Calculated properties

We ran HSE06 on Ba3Sr5Sn16 in Pm and found that its energy of mixing from BaSn2 and SrSn2 in the Pnma structure is 22.40 meV/atom.